Simulation summary

[B3LYP-D4/C-PCM with 12 explicit outer waters] [MoO2(C6H5O7)(OH)]²⁻ anion in water, octahedral, singlet, ligand bound by 1 alcohol O and 2 carboxyl O, protonated at carboxyl O; ligand, in any protonation state: citrate: mean bond length from Mo to the ligand's alcohol O = 1.966 Å, average Mo–O(carboxyl) bond length = 2.282 Å, mean Mo=O distance = 1.719 Å, mean Mo–O(hydroxido) bond length = 1.904 Å, H-bond count with outer waters (solute as donor) = 1, number of solute–outer water hydrogen bonds with the solute as acceptor = 9